B2NP in Cm by GLLB-SC => me* 0.52 m_e
HfSi2N4 in R3m by DFT-PBEsol => me* 0.32 m_e